{"formula": "V₄AlZn₅", "sg": "No. 1", "xc": "PET-OMat-S (machine-learned potential)", "remark": "doubtful: the cell and its end members may not have kept one structure", "mixing energy relative to V₂Al₃ and V₂Zn₃ in the C2/m structure [meV/atom]": 4.087}
{"formula": "V₂Al₂Zn", "sg": "No. 2", "xc": "DFT-PBEsol", "remark": "doubtful: the cell and its end members may not have kept one structure", "mixing energy relative to V₂Al₃ and V₂Zn₃ in the C2/m structure [meV/atom]": 22.79}